Crystal	Symmetry	System	Theory	Remark	Result
BaMgAu2	Pnma	-	r²SCAN	-	calculated VBM–CBM gap 0.00 eV
YRu2As2	I4/mmm	-	r²SCAN	-	electric field gradient V$_{zz}$ at Y -3.78 ×10²¹ V/m²; quadrupole asymmetry parameter for yttrium 0.00; electric field gradient V$_{zz}$ at Ru -0.84 ×10²¹ V/m²; quadrupole asymmetry parameter for ruthenium 0.00; unsigned quadrupole coupling constant (QCC) of Ru 9.33 MHz; highest Ru NQR frequency 2.80 MHz
tetragonal Ag$_2$LiPO$_4$	I$\bar{4}$	-	r²SCAN	-	electric field gradient V$_{zz}$ at O 8.20 ×10²¹ V/m²; quadrupole asymmetry parameter for oxygen 0.08; unsigned quadrupole coupling constant (QCC) of O 5.08 MHz; highest O NQR frequency 1.52 MHz
orthorhombic IrFe$_5$	Cmmm	-	r²SCAN	-	spontaneous magnetization 2.30 T; spin polarization at E$_F$ -40 %
rhombohedral RhSc$_3$O$_6$	R$\bar{3}$	-	r2SCAN shifted to the HSE06 gap	-	photon energy hν at the 1 per micron onset of direct absorption 4.02 eV; calculated offset of the absorption onset above the band gap 0.17 eV; photon energy hν at the 10 per micron onset of direct absorption 4.67 eV; coefficient of direct absorption for 589 nm light 0.00 per μm; theoretical maximum power conversion efficiency of a 0.5 μm thick solar cell from direct absorption 0.0 %
triclinic TiLi$_2$KCl$_6$	P$\bar{1}$	-	r2SCAN+U+rVV10	-	shortest Ti–Cl bond length 2.43 Å; shortest Li–Cl bond length 2.47 Å; shortest K–Cl bond length 3.10 Å
orthorhombic Ga$_3$Fe$_5$	Cmmm	-	r²SCAN	-	real part of the dielectric function at 633 nm -6.1; ε″(633 nm) 18
trigonal Mn$_2$Tl$_3$LiCl$_9$	P$\bar{3}$m1	-	HSE06	-	calculated E$_g$ (one spin channel) 5.01 eV
cubic Ga$_3$RuLa	Pm$\bar{3}$m	-	r²SCAN	-	total magnetic moment per atom 0.02 μB/atom
monoclinic Ga$_2$MnCl$_8$	Pc	-	r2SCAN+U+rVV10	-	shear modulus μ 8.6 GPa; Young's modulus E 21.6 GPa; Poisson ratio 0.26; density ρ 2.83 g/cm³; modulus of hydrostatic compression 14.0 GPa; A$_U$ 0.47
monoclinic VTa$_2$Te$_4$	C2/m	-	r²SCAN	-	shortest V–Te bond length 2.74 Å; shortest Ta–Te bond length 2.75 Å
triclinic C$_9$H$_{16}$Cl$_2$NO$_8$Pr	P$\bar{1}$	-	r2SCAN+rVV10	-	electron effective mass at 8° from the a axis 34 m₀
AgAl	Pmmn	-	r²SCAN	-	L* 89; a* -1; CIELAB b* 3; C*$_{ab}$ 3
tetragonal Zn$_3$Sr$_5$	P4/mmm	-	r²SCAN	metallic, and in good metals electrons carry most of the heat	electronic thermal conductivity from the Wiedemann–Franz law at 300 K 27 W m-1 K-1; bulk-to-shear modulus ratio 1.53; P-wave velocity V$_P$ 3.25 km/s; transverse elastic wave velocity v$_t$ 1.92 km/s; average acoustic velocity 2.13 km/s; T$_D$ 193 K; amorphous limit of the lattice thermal conductivity 0.37 W m-1 K-1
hexagonal Bi$_2$MnEr$_6$	P$\bar{6}$2m	-	r2SCAN+rVV10	-	electric field gradient V$_{zz}$ at Mn 0.14 ×10²¹ V/m²; quadrupole asymmetry parameter for manganese 0.00; unsigned quadrupole coupling constant (QCC) of Mn 1.11 MHz; highest Mn NQR frequency 0.334 MHz; electric field gradient V$_{zz}$ at Bi 1.25 ×10²¹ V/m²; quadrupole asymmetry parameter for bismuth 0.00
hexagonal Pt$_3$Mg$_2$Sc$_3$	P6$_3$/mcm	-	r²SCAN	-	(ρλ)_max (worst transport axis) 18.5 ×10⁻¹⁶ Ω m²
monoclinic NiP$_4$O$_{12}$	C2/c	-	r2SCAN+U	-	absolute difference between majority- and minority-spin VBM energies 0.37 eV; spin splitting between the conduction band edges 0.47 eV
triclinic MnSi$_4$P$_4$	P1	-	HSE06	-	calculated E$_g$ (one spin channel) 1.73 eV
hexagonal PtFe$_2$Ba$_3$O$_9$	P6$_3$mc	-	r2SCAN+U	-	occupation n_5p per Ba atom 5.9; mean energy of the filled barium 5p states measured from the valence band edge -10.87 eV; occupation n_3d per Fe atom 5.7; mean energy of the filled iron 3d states measured from the valence band edge -5.88 eV; occupation n_5d per Pt atom 7.5; mean energy of the filled platinum 5d states measured from the valence band edge -4.08 eV
monoclinic MoNb$_4$Zr	C2/m	-	r²SCAN	-	stiffness matrix element C$_{46}$ -11.1 GPa
double perovskite IrInSr$_2$O$_6$	-	-	r2SCAN shifted to the HSE06 gap	-	long-wavelength index of refraction 2.43; electronic dielectric constant 5.90; refractive index n (λ = 589 nm) 2.41; zero-frequency electronic birefringence Δn(0) 0.085; Δn(589 nm) 0.493; photon energy hν at the 1 per micron onset of direct absorption 1.53 eV
hexagonal Sn$_2$Ir$_3$La	P6/mmm	Mössbauer hyperfine parameters of 119Sn	r²SCAN	-	isomer shift at Sn nuclei (CaSnO$_3$ or SnO$_2$ standard) 1.39 mm/s; ΔE$_Q$(Sn) 1.08 mm/s; electric field gradient V$_{zz}$ at Sn -13.0 ×10²¹ V/m²; quadrupole asymmetry parameter for tin 0.00
In5Br3Cl2	C2/m	-	r2SCAN+rVV10	-	electron effective mass m$_n$* (density of states) 0.37 m₀; conduction-band effective DOS at 300 K 5.6e+18 cm⁻³; gap to the next-higher conduction band 0.70 eV; effective mass of a hole (m*$_h$) 0.29 m₀; valence-band density-of-states effective mass 0.61 m₀; N$_v$ at 300 K 1.2e+19 cm⁻³
tetragonal NaH$_4$F$_5$	I4$_1$/a	-	HSE06	-	calculated VBM–CBM gap 9.90 eV